We ran r2SCAN+rVV10 on the (211) surface of ThRu3C (space group Pm-3m) and found that its surface energy σ is 2.69 J m⁻².
We ran r2SCAN on the (11-21) face of MoGeSi (space group P3₂12) and found that its surface energy σ is 1.62 J m⁻².